Y4RuIr3 (I4/mmm) / r2SCAN meta-GGA / wavelength of the dip in R(λ): 430 nm / dip reflectivity R_dip: 32 %
Sc6PSe5 (C2/m) / r2SCAN meta-GGA / wavelength of the dip in R(λ): 490 nm / dip reflectivity R_dip: 11 %
VMnFe (P3m1, No. 156) / r2SCAN meta-GGA / wavelength of the dip in R(λ): 510 nm / dip reflectivity R_dip: 53 %
ZrPtIn5 (P4/mmm) / r2SCAN meta-GGA / wavelength of the dip in R(λ): 610 nm / dip reflectivity R_dip: 54 %
Ba₂Ga₂Ge₂P (C2/m, No. 12) / r2SCAN meta-GGA / wavelength of the dip in R(λ): 480 nm / dip reflectivity R_dip: 46 %
BaYSe₂ (R3m, No. 160) / r2SCAN+rVV10 / wavelength of the dip in R(λ): 600 nm / dip reflectivity R_dip: 7 %
Zr₄Cu₃ (I4/mmm, No. 139) / r2SCAN meta-GGA / wavelength of the dip in R(λ): 740 nm / dip reflectivity R_dip: 53 %
Nb₂NiSe₅ (Cmcm, No. 63) / r2SCAN+rVV10 / wavelength of the dip in R(λ): 400 nm / dip reflectivity R_dip: 29 %
Sr₃Nb₂O₇ (I4/mmm, No. 139) / r2SCAN meta-GGA / wavelength of the dip in R(λ): 490 nm / dip reflectivity R_dip: 2 %
Ti₆RhP₂ (P-62m, No. 189) / r2SCAN meta-GGA / wavelength of the dip in R(λ): 430 nm / dip reflectivity R_dip: 49 %
Ca₂YInO (P4/mmm, No. 123) / r2SCAN meta-GGA / wavelength of the dip in R(λ): 400 nm / dip reflectivity R_dip: 38 %
Zr4Rh2N (Fd-3m) / r2SCAN meta-GGA / wavelength of the dip in R(λ): 490 nm / dip reflectivity R_dip: 42 %